Calculated properties

crystal; symmetry; method; remark; theoretical onset above band gap [eV]; onset of direct absorption at 10 per μm [eV]; direct absorption at 589 nm [per μm]; efficiency of an ideal solar cell 0.5 μm thick by direct absorption [%]
SrTbAuTe3; Cmcm, no. 63; r²SCAN+rVV10 shifted to the HSE06 gap; 4f levels left out; 0.37; 2.62; 5.0; 21.5
Na2AuBi; Cmcm, no. 63; r²SCAN shifted to the HSE06 gap with spin–orbit coupling; -; 0.02; 0.73; 47; 9.4
La3CrS6; Pnnm, no. 58; r²SCAN shifted to the HSE06 gap; -; 0.72; 2.53; 4.5; 14.1
RbLiZrS3; Cmcm, no. 63; r²SCAN shifted to the HSE06 gap; -; 0.27; 2.87; 0.00; 11.4
AgMg2GaTe4; I-42m, no. 121; r²SCAN+rVV10 shifted to the HSE06 gap; -; 0.10; 2.75; 0.00; 16.6
InGaS3; C2/m, no. 12; r²SCAN+rVV10 shifted to the HSE06 gap; -; 0.20; 3.05; 0.00; 12.5
CuScOSe; P4/nmm, no. 129; r²SCAN shifted to the HSE06 gap; -; 0.16; 2.87; 0.00; 12.4
NaCa2AcS4; P2/m, no. 10; r²SCAN+rVV10 shifted to the HSE06 gap; -; 0.86; 3.98; 0.00; 1.4
RbDy2CuSeS3; Cmcm, no. 63; r²SCAN shifted to the HSE06 gap; 4f levels left out; 0.45; 3.56; 0.77; 10.9
Co6OF11; Amm2, no. 38; r²SCAN+U shifted to the HSE06 gap; -; 0.21; 3.12; 0.00; 7.5
CsRbAgBi; Ama2, no. 40; r²SCAN shifted to the HSE06 gap with spin–orbit coupling; -; 0.45; 1.83; 26; 21.0
CsRbVS3; C2/m, no. 12; r²SCAN+rVV10 shifted to the HSE06 gap; -; 0.14; 3.51; 0.00; 12.8